Simulation summary

r²SCAN+rVV10 gives the band of the symmetric B-H stretch of BH2 bonded to Si and Sn (one mode per cell) at the reacting site after the step BH3(g) → BH2* + H* (at the two atoms of one dimer (bare Si and bare Sn)) on bare Si(001) slab with the (2×1) reconstruction (slab model with a cell area of 2.4 nm²) (remark: the product may have lower forms) a harmonic vibrational wavenumber ν̃ of 2495 cm-1, an anharmonic vibrational frequency in the Morse approximation of 2392 cm-1 and a ν̃_harm with H replaced by ²H of 1800 cm-1. PBEsol predicts that the band of the Si-O stretch of O bonded to Hf and Si (mixed with the Hf-O stretch of O bonded to Hf and Si; one mode per cell) at the reacting site before the step O-H* + O-HfI3* → (O)2HfI2* + HI (earlier: HfI4 binds at O-H and loses I as HI) on amorphous SiO2 with 4.1 OH/nm² (slab model with a cell area of 1.5 nm²) (remark: such values missed their lab check in r2SCAN+rVV10; one small patch, and a learned potential made the glass) has a harmonic vibrational wavenumber ν̃ of 1053 cm-1. r²SCAN+rVV10 gives the band of the Hf-O stretch of O bonded to Hf and Mo (the lower in wavenumber of 2 such; one mode per cell) at the reacting site after the step O-H* + MoO2Cl2 → O-MoO2Cl* + HCl on amorphous HfO2 with 6.7 OH per nm² (1.2 nm² cell) (remark: such values missed their lab check in r2SCAN+rVV10; one small patch, and a learned potential made the glass; the product may have lower forms) a harmonic vibrational wavenumber ν̃ of 502 cm-1. r²SCAN+rVV10 gives the band of the wag of CH2 bonded to C and two Ru (mixed with the twist of CH2 bonded to C and two Ru; the higher in wavenumber of 2 such; one mode per cell) at the reacting site after the step Et* → CH2=CH2* + H* (earlier: Et is adsorbed alone) on bare Ru(0001) (1.0 nm² cell) (remark: such values missed their lab check in r2SCAN+rVV10; the product may have lower forms) a harmonic vibrational wavenumber ν̃ of 1090 cm-1 and a ν̃_harm with H replaced by ²H of 831 cm-1. PBEsol at r²SCAN's lattice gives a complex of a Ca dopant on a Ga site and F at an interstitial site (Ca_{Ga}–F_{i}) in wurtzite gallium nitride (P63mc) (charge -1, C1 symmetry, local vibrational mode: the highest of 9, mostly of atoms other than the defect's F) an ω_harm of 792 cm-1. PBEsol gives the band of the rock of CH3 bonded to N (the 2nd highest in wavenumber of 3 such; one mode per cell) at the reacting site before the step NMe2* + H* → HNMe2 (earlier: HNMe2 dissociates at a bond to H) on bare Ir(111) (1.0 nm² cell) (remark: such values missed their lab check in r2SCAN+rVV10) a harmonic vibrational wavenumber ν̃ of 1077 cm-1. r²SCAN+rVV10 predicts that the band of the rock of CH3 bonded to C (mixed with the C-C stretch of CH3 bonded to C; the 3rd highest in wavenumber of 8 such; 2 modes per cell) at the reacting site after the step SiH3(NiPr2) → SiH3* + NiPr2* on Mo(110) (clean) (slab model with a cell area of 1.1 nm²) (remark: such values missed their lab check in r2SCAN+rVV10; the product may have lower forms) has an ω_harm (intensity-weighted mean) of 940 cm-1 and a ν̃_harm with H replaced by ²H of 742 cm-1. r2SCAN predicts that a complex of a Cu dopant on a Zn site and a Si dopant on a Zn site (CuZn–SiZn) in wurtzite zinc oxide (charge +1, C1 symmetry, local vibrational mode: the 3rd highest of 6) (remark: its lab check passed, but had no case like this) has an ω_harm of 809 cm-1 and a wavenumber ν̃ in the harmonic approximation (Si-30 replacing Si-28 on the defect's Si site) of 797 cm-1. r²SCAN+rVV10 predicts that the band of the bend of OH bonded to Si (one mode per cell) at the reacting site after the step O-Si(SiCl3)Cl2* + H2O → O-Si(SiCl3)Cl(OH)* + HCl (earlier: Si2Cl6 binds at O-H and loses Cl as HCl; SiCl3 = trichlorosilyl) on amorphous InGaZnO4 with 6.9 OH/nm² (slab model with a cell area of 1.2 nm²) (remark: such values missed their lab check in r2SCAN+rVV10; one small patch, and a learned potential made the glass; the product may have lower forms) has a harmonic vibrational wavenumber ν̃ of 1156 cm-1 and a ν̃_harm with H replaced by ²H of 840 cm-1. r²SCAN+rVV10 gives a loss peak (mostly the Si-H stretch of SiH bonded to three C) in the infrared difference spectrum (after less before, reacting groups only, field normal to the surface, 20 cm-1 line width) of the step Si-H* + Hf(NMe2)4 → Si-Hf(NMe2)3* + HNMe2 on 4H-SiC(0001) with 1 ML of H atop the surface Si atoms (slab model with a cell area of 1.0 nm²) (remark: the product may have lower forms) a harmonic vibrational wavenumber ν̃ of 2186 cm-1. RPBE at r²SCAN's lattice predicts that a complex of an Al dopant on a Zr site and a C dopant on an O site (AlZr–CO) in m-zirconia (charge +2, at a 3-fold site of O, C1 symmetry, local vibrational mode: the highest of 2, mainly a stretch of O-C) (remark: its lab check passed, but had no case like this) has an ω_harm of 1181 cm-1. PBEsol predicts that the band of the rock of CH3 bonded to Si (mixed with the antisymmetric Si-C stretch of CH3 bonded to Si; motion of the slab's own bonds; the 3rd highest in wavenumber of 3 such; 2 modes per cell) at the reacting site after the step N-H* + SiMe3(NMe2) → N-SiMe3* + HNMe2 on (10-10) face of beta-Si3N4 carrying 4.5 NH2 sites and 4.5 NH sites per nm² (slab model with a cell area of 1.3 nm²) (remark: such values missed their lab check in r2SCAN+rVV10; the product may have lower forms; less sure, as it couples to atoms that were held) has an ω_harm (intensity-weighted mean) of 649 cm-1. r2SCAN predicts that a complex of substitutional In and F at an interstitial site (In_{Ge}–F_{i}) in diamond-cubic germanium (at the measured lattice, charge 0, C1 but nearly Cs symmetry, local vibrational mode: the 2nd highest of 2) (remark: the cell may be too small) has an ω_harm of 308 cm-1 and a harmonic frequency calculated in the 64-atom host supercell with one k-point of 310 cm-1. HSE06 at r²SCAN's lattice gives a complex of a C dopant on a P site and a P vacancy defect (CP–VP) in zinc-blende indium phosphide (charge 0, C1 symmetry, local vibrational mode: the highest of 3, mainly a stretch of In-C) a harmonic frequency calculated in the 64-atom host supercell with one k-point of 582 cm-1. r²SCAN+rVV10 predicts that the band of the antisymmetric Mo-F stretch of F bonded to Mo (3 modes per cell) at the reacting site before the step O-MoF5* + H2O → O-MoF4(OH)* + HF (earlier: MoF6 binds at O-H and loses F as HF) on α-Al2O3(0001) (hydroxylated, bridging OH: 15.3 nm⁻²) (slab model with a cell area of 1.4 nm²) (remark: such values missed their lab check in r2SCAN+rVV10; less sure, as it couples to atoms that were held) has an ω_harm (intensity-weighted mean) of 617 cm-1 and a ν̃_harm with H replaced by ²H of 615 cm-1. PBEsol at r²SCAN's lattice predicts that C on As's site next to Te on As's site in CuAu-I ordered InGaAs2 (P-4m2) (In and Ga in alternate (001) planes (the real alloy is mostly random), charge 0, Cs symmetry, local vibrational mode: the highest of 3, mainly a stretch of Ga-C) has a harmonic frequency calculated in the 64-atom host supercell with one k-point of 573 cm-1. r2SCAN predicts that a complex of a C dopant on an O site and a W dopant on a Hf site (CO–WHf) in HZO (HfZrO4) (Pc) (polar orthorhombic phase, Hf and Zr in alternate (001) planes, charge 0, at a 3-fold site of O, C1 symmetry, local vibrational mode: the only one, mainly a stretch of W-C) (remark: its lab check passed, but had no case like this) has an ω_harm of 1078 cm-1 and a harmonic vibrational wavenumber after ¹²C → ¹³C isotopic substitution of the defect's C of 1039 cm-1. r2SCAN gives a complex of an Al dopant on a La site and a N dopant on an O site (AlLa–NO) in A-lanthanum oxide (charge +4, at a 4-fold site of O, C1 symmetry, local vibrational mode: the 5th highest of 6) (remark: its lab check passed, but had no case like this) an ω_harm of 680 cm-1. r2SCAN gives a complex of a Si dopant on an In site and a native O interstitial (Si_{In}–O_{i}) in c-indium oxide (charge -1, C1 symmetry, local vibrational mode: the 3rd highest of 6 found about its light atoms, mainly a stretch of O-Si) (remark: its lab check passed, but had no case like this; further local modes may be missing) an ω_harm of 881 cm-1, a wavenumber ν̃ in the harmonic approximation (Si-30 replacing Si-28 on the defect's Si site) of 871 cm-1 and a harmonic LVM frequency with one ¹⁶O located 1.65 Å from the defect Si replaced by ¹⁸O of 852 cm-1. r2SCAN predicts that N on As's site next to Si on Ga's site in zinc-blende GaAs (F-43m) (charge -1, Cs symmetry, local vibrational mode: the 3rd highest of 5) has an ω_harm of 334 cm-1, a harmonic frequency calculated in the 64-atom host supercell with one k-point of 342 cm-1, a localised-mode wavenumber in the harmonic approximation for ¹⁵N rather than ¹⁴N on the defect's N site of 332 cm-1 and a wavenumber ν̃ in the harmonic approximation (Si-30 replacing Si-28 on the defect's Si site) of 329 cm-1.